wurtzite aluminium nitride (P63mc), Mg_Al–Si_Al center by hybrid DFT (HSE06) (remark: shallow levels aren't counted) → highest stable charge 1 e, lowest stable charge 0 e